the niobium vanadium oxide Nb<sub>3</sub>VO<sub>10</sub> (space group Pm) was studied in r2SCAN+D3(BJ), where its energy of mixing ΔE<sub>mix</sub> (reference states: V<sub>2</sub>O<sub>5</sub> and Nb<sub>2</sub>O<sub>5</sub>, both in space group P21/m) equals 27.45 meV atom⁻¹.